1. trigonal HgMg5Se4Te2 in #156: EV93 hole effective mass mh* harmonically averaged over directions 0.489 mₑ
2. tetragonal AuBa2Pd4Sb3 in #115: r2SCAN+SOC E_form -0.8 eV atom⁻¹
3. rhombohedral Cl6PbSr in #166: r2SCAN+D3(BJ) E_form -1.6 eV atom⁻¹
4. trigonal PtS4V in #164: rev-vdW-DF2 E_form -0.7 eV atom⁻¹
5. hexagonal LiPbYb in #187: r2SCAN (remark: 4f levels left out) computed band gap Eg 0.0 eV
6. tetragonal NbP2Si2Zr in #99: MS-PBEl DOS within ~0.2 eV of EF 0.220 states/eV per atom
7. tetragonal AgHfPd in #107: r2SCAN K0 154 GPa
8. hexagonal AlAsC2Mn4 in #187, no spin: HSE03 computed band gap Eg 0.0 eV
9. Cs3OsS4 in I4/mmm: r2SCAN V/N 34 Å³/atom
10. PbHg4S5 in I4/mmm, at 2 GPa: PBEsol DOS within ~0.2 eV of EF 0.309 states/eV per atom
11. Cu2Al3 in P-3m1, +0.8% uniaxial strain along [1-100]: r2SCAN computed band gap Eg 0.0 eV
12. triclinic C36H30Te6 in #2: r2SCAN+D3(BJ) computed minimum direct band gap 1.107 eV
13. CsScH2P2O8 in P21/c, +4.5% uniaxial strain along [100], other dimensions held: HSEsol+SOC electron band mass 0.90 mₑ
14. triclinic InPS3Se in #1: mTASK hole effective mass mh* harmonically averaged over directions 0.927 mₑ
15. tetragonal Ag2CoCu in #123: rSCAN net magnetic moment μ 0.5 Bohr magnetons per atom
16. tetragonal Mn5Ni2PdPt2 in #123: PBEsol V/N 13 Å³/atom